Simulation summary

When a CuPd$_4$(110) slab in I4/mmm, #139 (3.9 Å film) is calculated with r²SCAN+D3(BJ), the surface energy is 2.2 J/m2.

We ran DFT-PBEsol on Ta8V in I4/mmm and found that its density of states within about 0.4 eV of the Fermi level is 1.363 states/eV per atom.

When an In$_6$Pd$_2$Rh(11$\bar{2}$0) slab in P$\bar{3}$m1, #164 (4.5 Å film) is calculated with MGGAC, the work function is 4.4 eV.

We ran rev-vdW-DF2 on Sn substituting for Te in kotulskite (PdTe) in P63/mmc (1 in 16) and found that its density of states within about 0.4 eV of the Fermi level is 0.528 states/eV per atom.

When $\mathrm{Bi_{Mo}}$ (site 2 of 2) in Mo$_3$ZrS$_8$ in P$\bar{6}$m2, #187 (1 in 9) is calculated with SOGGA11, the density of states within about 0.4 eV of the Fermi level is 0.229 states/eV per atom.

We ran PET-MAD-S 1.6 (machine-learned potential) on Ni$_2$Hf$_6$CO in C2/m, #12 and found that its transverse speed of sound in a polycrystal is 2.513 km/s and its elastic Debye temperature is 332.7 K.

When $\mathrm{I_{Br}}$ (site 1 of 2) in PdTl$_2$FBr$_3$ in Amm2, #38 (1 in 12) is calculated with HISS, the computed gap between filled and empty levels is 2.053 eV.

When a TaTlSe$_3$(010) slab in Pnma, #62 (5.4 Å film) is calculated with HSE12, the electron affinity is 4.5 eV.

When a Rh$_4$MgSe$_8$(001) slab in F$\bar{4}$3m, #216 (15.6 Å film) is calculated with DFT-PBEsol, the surface energy is 0.4 J/m2.

When a Co$_5$Se$_8$(001) slab in F$\bar{4}$3m, #216 (4.8 Å film) is calculated with r²SCAN-L (remark: doubtful: it includes the strain energy of another functional's geometry), the surface energy is 0.4 J/m2.

When $\mathrm{Ge_{Ga}}$ (site 2 of 2) in Al$_2$GaP$_3$ in P3m1, #156 (1 in 8) is calculated with DD-r²SCANH, the computed gap between filled and empty levels is 0.000 eV.

We ran DFT-PBEsol on 4H-RuBaO$_3$ and found that its density of states within about 0.4 eV of the Fermi level is 0.612 states/eV per atom.